1. Sr₂MgAu in R3m: DFT-PBEsol electron-phonon resistivity at 300 K 26.5 μΩ cm
2. Sn₃Ge₃Si₂ in P3m1: DFT-HSE06 min. optical phonon freq. at Γ (imag. as negative) 41.46 1/cm
3. SrPdSb in Cmcm: DFT-r2SCAN (remark: doubtful) density of states within about 0.4 eV of the Fermi energy 0.621 states/eV per atom
4. CsRbGeBr₂Cl₂ in I4mm: DFT-PBEsol volume per atom 34.9 Å³/atom